{"formula": "TiCoGe", "sg": "P-62m, #189", "case": "(11-20) in-plane biaxial strain of -1.2%", "xc": "PBE", "remark": "doubtful", "mean in-plane stress σ∥ (positive = tensile) [GPa]": -3.421}
{"formula": "RbCdSb", "sg": "P4/nmm", "case": "+2.4% biaxial strain in the (001) plane, other dimensions held", "xc": "r²SCAN", "mean in-plane stress σ∥ (positive = tensile) [GPa]": 1.240}
{"formula": "Co3ZnSi5", "sg": "P3m1, #156", "case": "(0001) in-plane biaxial strain of +1.2%", "xc": "PBE", "mean in-plane stress σ∥ (positive = tensile) [GPa]": 2.650}
{"formula": "Ir2ZnB2", "sg": "I4/mmm, #139", "case": "(001) in-plane biaxial strain of -1.2%", "xc": "WC", "remark": "doubtful", "mean in-plane stress σ∥ (positive = tensile) [GPa]": -4.295}